* RbK2Sn2Br7 (Imm2): r²SCAN+rVV10 shifted to the HSE06 gap long-wavelength index of refraction 2.04, electronic dielectric constant 4.16, RI at 589 nm 2.30, birefringence in the long-wavelength limit 0.257, optical anisotropy Δn (589 nm) 0.642, direct absorption onset at α = 1 μm⁻¹ 2.31 eV
* HfGa3Al2 (Cmmm, #65): DFT (r2SCAN) ε1 at 633 nm -9.0, dielectric loss factor ε″ at 633 nm wavelength 29
* Sc2W4Zn3C3 (C2/c, #15): DFT (r2SCAN) N(EF) with SOC 0.43 per eV per atom, E_coh with spin-orbit coupling 5.75 eV/atom
* C13H13ClN2O (P-1, #2): r²SCAN+rVV10 nearest-neighbour bond length d(H–O) 0.98 angstrom, nearest-neighbour bond length d(H–N) 1.02 angstrom, nearest-neighbour bond length d(C–H) 1.08 angstrom, nearest-neighbour bond length d(C–N) 1.32 angstrom, first-neighbor distance r(C–C) 1.37 angstrom, nearest-neighbour bond length d(H–Cl) 2.15 angstrom
* CdMnCrS4 (Imma, #74): DFT (r2SCAN) mean Bader atomic volume of cadmium 20.1 Å^3, mean Bader atomic volume of manganese 10.4 Å^3, mean Bader atomic volume of chromium 9.9 Å^3, mean Bader atomic volume of sulfur 24.5 Å^3
* PdIrBr6 (C2/m): r²SCAN+rVV10 E_form -0.30 eV/atom
* La2Pt2O5 (P42/m): DFT (r2SCAN) valence-band hole effective mass within the ab plane 5.2 mₑ, hole effective mass along [001] 4.8 mₑ
* Pb2In(PO4)(P2O7) (P21/c): DFT (r2SCAN) calculated minimum vertical gap between the valence and conduction bands 4.91 eV, calculated band gap including spin-orbit coupling 4.46 eV
* ThCr2Si2-type HoIr2Si2, 193Ir Mössbauer resonance: DFT (r2SCAN) δ(Ir) relative to metallic Ir -0.07 mm/s
* BaCrF4 (I4/mcm, #140): r²SCAN+U saturation magnetization 0.46 T
* Ba5Al5Pb (P-6m2, #187): DFT (r2SCAN) (remark: metallic, and in good metals electrons carry most of the heat) electronic thermal conductivity LσT at 300 K (Wiedemann–Franz) 9.0 W/m-K, bulk-to-shear modulus ratio 1.55, longitudinal speed of sound 3.51 km s⁻¹, transverse acoustic velocity 2.07 km s⁻¹, average sound speed v_avg 2.29 km s⁻¹, Debye temperature θD 213 K, minimum lattice thermal conductivity 0.42 W/m-K
* YV2Ge2 (I4/mmm, #139): DFT (r2SCAN) E_form -0.62 eV/atom